First-principles data

compound & space group & method & remark & result \\
\hline
4H-SiC with an a-Ti0.7Ca0.3O1.7 overlayer & - & r2SCAN meta-GGA & a learned potential made the glass & insulator density 3.287 g/cm³; insulator's optical permittivity 4.144 \\
Pt2AuZn3 & P4/mmm & r2SCAN meta-GGA & - & field gradient Vzz (Pt) 16.1 ×10²¹ V/m²; field gradient's asymmetry (Pt) 0.00; field gradient Vzz (Au) 11.1 ×10²¹ V/m²; field gradient's asymmetry (Au) 0.00; quadrupole coupling size (Au) 146 MHz; highest NQR line (Au) 73.2 MHz \\